First-principles data

Task: estimate the r2SCAN-D4//ωB97X-D3(BJ) result for the CO⁺ + PtBr2(CO) + 2e⁻ fragmentation channel of gas-phase PtBr2(CO)2 under electron impact (remark: not checked against measurements).
Answer: thermochemical threshold energy at 0 K 15.73 eV

Q: What does B2GP-PLYP-D3(BJ)//ωB97X-D3(BJ) give for the gas-phase ion-pair formation e⁻ + Mn(MeCp)(CO)3 → Mn(MeCp)(CO)2⁻ + CO⁺ + e⁻ (remark: not checked against measurements; the double hybrid and the other functionals disagree; spin-contaminated)?
A: The thermochemical threshold energy at 0 K is 16.45 eV.

Task: estimate the PBE0-D3(BJ)//ωB97X-D3(BJ) result for the gas-phase ion-pair formation e⁻ + AlMe2(GeH3) → AlMe(GeH3)⁺ + CH3⁻ + e⁻ (remark: not checked against measurements).
Answer: thermochemical threshold energy at 0 K 9.67 eV

Task: estimate the B2GP-PLYP-D3(BJ)//ωB97X-D3(BJ) result for the gas-phase ion-pair formation e⁻ + MePO3H2 → PO(OH)2⁻ + CH3⁺ + e⁻ (parent molecule: methylphosphonic acid) (remark: not checked against measurements).
Answer: thermochemical threshold energy at 0 K 11.33 eV